First-principles data

IrSc3Na3O8 [#166] by r²SCAN => net magnetization 0.07 Bohr magnetons per atom
Y5MgCo2 [Immm] by r²SCAN => net magnetization 0.00 Bohr magnetons per atom
Ti6ScGe4 [#166] by r²SCAN => net magnetization 0.54 Bohr magnetons per atom
Ru5CoTa2B2 [#127] by r²SCAN => net magnetization 0.35 Bohr magnetons per atom
Ta2Fe4O9 [#9] by r²SCAN+U => net magnetization 0.00 Bohr magnetons per atom
La6PtO12 [R-3] by r²SCAN => net magnetization 0.11 Bohr magnetons per atom
VGaZnO4 [#12] by r²SCAN+U => net magnetization 0.00 Bohr magnetons per atom
Mn13Si3 [P4mm] by r²SCAN => net magnetization 0.00 Bohr magnetons per atom
TiPuO3Cl [#12] by r²SCAN+U => net magnetization 0.83 Bohr magnetons per atom
rock-salt PuAs by r²SCAN+rVV10 => net magnetization 0.00 Bohr magnetons per atom; vs experiment: saturation moment per atom = 0.175 μB
RbCa2CeCl8 [P2/m] by r²SCAN+U => net magnetization 0.08 Bohr magnetons per atom
CuMnLaGe2 [#119] by r²SCAN => net magnetization 0.80 Bohr magnetons per atom
Ni3Ga [Pm-3m] by r²SCAN => net magnetization 0.24 Bohr magnetons per atom; vs experiment: Ni3Ga (Pm-3m): saturation moment per atom = 0.029 μB (doped with 0.1 at.% Fe; printed per Fe atom, magnetization)
VPaLiS4 [#74] by r²SCAN => net magnetization 0.00 Bohr magnetons per atom
GdPdZn [P-62m] by r²SCAN => net magnetization 0.00 Bohr magnetons per atom
Sc3AgGa3 [C2/m] by r²SCAN => net magnetization 0.03 Bohr magnetons per atom